Computed values

According to VASP (LAK), the cation-first GaInP2-on-GaAs heterojunction at a strain of +0.9% (remark: positive if it keeps its carrier in the second material) has a valence band offset of 0.386 eV and a conduction band offset of 0.212 eV.

According to our DFT code (LDA), the cation-first MgZn3Se4-on-Ga3InAs4 heterojunction at a strain of +0.32% (remark: positive if it keeps its carrier in the second material) has a valence band offset of 1.22 eV and a conduction band offset of 0.132 eV.

At the VASP (PBE) level, In4AsSb3 on −1%-strained AlGaSb2 (anion first) (remark: positive if it keeps its carrier in the second material) shows a valence band offset of -0.311 eV and a conduction band offset of -0.592 eV.

At the DFT code (LDA) level, ZnTe on Ga3InSb4 at +0.25% strain, cation first (remark: positive if it keeps its carrier in the second material) shows a valence band offset of 0.698 eV and a conduction band offset of 0.561 eV.

According to VASP (LAK), the cation-first GaInP2-on-Ga2PAs heterojunction at a strain of +0.9% (remark: positive if it keeps its carrier in the second material) has a valence band offset of 0.172 eV and a conduction band offset of -0.0369 eV.

According to VASP (LAK), AlIn3As2Sb2 on InAs at +0.8% strain, cation first (remark: positive if it keeps its carrier in the second material) has a valence band offset of -0.294 eV and a conduction band offset of 0.366 eV.

At the VASP (LAK) level, the cation-first Al4AsSb3-on-Ga3InSb4 heterojunction at a strain of +0% (remark: positive if it keeps its carrier in the second material) shows a valence band offset of 0.479 eV and a conduction band offset of 0.256 eV.

At the VASP (PBE) level, the cation-first Cd2STe-on-GaSb heterojunction at a strain of +0% (remark: positive if it keeps its carrier in the second material) shows a valence band offset of 1.15 eV and a conduction band offset of -0.638 eV.

According to VASP (PBE), Al4As3Sb on +0%-strained GaIn3As4 (anion first) (remark: positive if it keeps its carrier in the second material) has a valence band offset of 0.0910 eV and a conduction band offset of 0.650 eV.

At the DFT code (r2SCAN) level, AlP/Si with a cation-terminated interface at +1% strain (remark: positive if it keeps its carrier in the second material) shows a valence band offset of 1.39 eV and a conduction band offset of -0.109 eV.

According to our DFT code (LDA), the cation-first AlSb-on-InSb heterojunction at a strain of −1% (remark: positive if it keeps its carrier in the second material) has a valence band offset of 0.266 eV and a conduction band offset of 0.904 eV.

At the DFT code (PBE) level, MgCdSeTe on +0%-strained In2AsSb (anion first) (remark: positive if it keeps its carrier in the second material) shows a valence band offset of 0.617 eV and a conduction band offset of 1.11 eV.

According to VASP (LAK), MgCd3S3Te on Ga3InAs3Sb at −1.5% strain, cation first (remark: positive if it keeps its carrier in the second material) has a valence band offset of 1.68 eV and a conduction band offset of -0.479 eV.

According to VASP (LAK), GaInAs2 on Ga3InAs4 at −1% strain, anion first, with Si–Si pairs (remark: positive if it keeps its carrier in the second material) has a valence band offset of -0.580 eV and a conduction band offset of 0.394 eV.

According to our DFT code (LDA), the cation-first AlGaAs2-on-GaAs heterojunction at a strain of +0% (remark: positive if it keeps its carrier in the second material) has a valence band offset of 0.252 eV and a conduction band offset of 0.393 eV.

According to VASP (LAK), the cation-first AlInAs2-on-GaInAs2 heterojunction at a strain of −1% (remark: positive if it keeps its carrier in the second material) has a valence band offset of 0.254 eV and a conduction band offset of 0.635 eV.

At the DFT code (r2SCAN) level, InAs on GaInAs2 at +0.25% strain, cation first (remark: positive if it keeps its carrier in the second material) shows a valence band offset of -0.113 eV and a conduction band offset of -0.0709 eV.

According to VASP (PBE), the AlGaP2/Si heterojunction with anion–Si interface bonds and +1% strain in the Si (remark: positive if it keeps its carrier in the second material) has a valence band offset of 0.289 eV and a conduction band offset of 0.827 eV.

According to HSE06 with PBE spin-orbit shift and PBE potential alignment, In4P3As on +0.5%-strained Ga3InAs4 (cation first, with Se–Zn pairs) (remark: positive if it keeps its carrier in the second material) has a valence band offset of -0.382 eV and a conduction band offset of 0.713 eV.

At the DFT code (LDA) level, InAs on In2PAs at +1% strain, cation first (remark: positive if it keeps its carrier in the second material) shows a valence band offset of -0.136 eV and a conduction band offset of -0.268 eV.

According to our DFT code (r2SCAN), CdS on +0%-strained Ga3InAs4 (anion first, with Ga–Te pairs) (remark: positive if it keeps its carrier in the second material) has a valence band offset of 0.920 eV and a conduction band offset of 0.166 eV.

According to VASP (LAK), cation-first InP on +1% strained Ge with Si–Al pairs (remark: positive if it keeps its carrier in the second material) has a valence band offset of 1.10 eV and a conduction band offset of 0.0654 eV.

According to our DFT code (LDA), the cation-first AlP-on-Ga3InAs4 heterojunction at a strain of +1% (remark: positive if it keeps its carrier in the second material) has a valence band offset of 0.572 eV and a conduction band offset of 0.584 eV.

At the VASP (LAK) level, Ga3InPAs3 on −1%-strained Ga2AsSb (anion first) (remark: positive if it keeps its carrier in the second material) shows a valence band offset of 0.484 eV and a conduction band offset of 0.0222 eV.